DFT results

BEEF-vdW predicts that the CaY₅Se₆(010) surface (C2/m) (12.1 Å film) has a near-Fermi-level density of states (DOS, window half-width ≈ 0.2 eV) of 0.573 states/eV per atom.

hybrid DFT (HSE06) gives ScRuNiSi2 (I-4m2) a near-Fermi-level density of states (DOS, window half-width ≈ 0.2 eV) of 0.316 states/eV per atom.

hybrid DFT (HSE06) predicts that the HfV₂Ga₄(101) surface (I4/mmm) (8.0 Å film) has a near-Fermi-level density of states (DOS, window half-width ≈ 0.2 eV) of 0.491 states/eV per atom.

DFT (r2SCAN) gives the Hf₅In₃(110) surface (P4/mmm) (6.5 Å film) a near-Fermi-level density of states (DOS, window half-width ≈ 0.2 eV) of 1.120 states/eV per atom.

r²SCAN+D3(BJ)-ATM predicts that Rb₂VCl₄Br₂ (I4/mmm) has a near-Fermi-level density of states (DOS, window half-width ≈ 0.2 eV) of 0.509 states/eV per atom, a spin polarization ratio near the Fermi energy of 100 % and a maximum site-projected spin moment of 1.076 Bohr magnetons.

LDA (VWN) gives a two-dimensional crystal of TiNbSe (P4/nmm) (1 layer) a near-Fermi-level density of states (DOS, window half-width ≈ 0.2 eV) of 0.629 states/eV per atom.

DFT (r2SCAN) predicts that MoIr₅ (C2/m) has a near-Fermi-level density of states (DOS, window half-width ≈ 0.2 eV) of 0.682 states/eV per atom.

DFT-PBEsol predicts that the Hf₂C(112̄0) surface (R3̄m) (6.5 Å film) (remark: doubtful: the average over energy may be far from the value at the Fermi level itself, and can even change the other way) has a near-Fermi-level density of states (DOS, window half-width ≈ 0.2 eV) of 0.929 states/eV per atom.